DFT results

Q: What does r2SCAN give for NaAlSbH (P63mc)?
A: The electron effective mass is 0.28 electron masses.

Task: estimate the LDA result for SrCa2P2 (P-3m1).
Answer: electron effective mass 0.69 electron masses

Task: estimate the r2SCAN result for BaMg$_{2}$Bi$_{2}$O$_{8}$ (R$\bar{3}$).
Answer: electron effective mass 0.37 electron masses

Q: What does r2SCAN give for ordered In$_{0.8}$Al$_{0.2}$As (I$\bar{4}$m2)?
A: The electron effective mass is 0.04 electron masses.